First-principles data

BaZn [Pm-3m, No. 221] was studied in GGA-PBEsol, where its volume equals 31.7 Å³/atom. ZrSiC2 [P63mc, No. 186] was studied in GGA-PBEsol, where its computed band gap equals 0.78 eV. V3Mo [Fm-3m, No. 225] was studied in SevenNet-0 (machine-learned potential), where its lowest optical phonon at the zone centre (negative if imaginary) equals 130.7 cm⁻¹. Sn3Si4C3Ge4 [R3m, No. 160] (at 2 GPa) was studied in LDA, where its density of states within about 0.4 eV of the Fermi level equals 0.282 states/eV per atom.